Calculated properties

| crystal | symmetry | system | functional | theoretical band gap [eV] |
|---|---|---|---|---|
| AsPTe₃ | C2/m | 2D slab, 2-layer | PBE+D3(BJ) | 0.38 |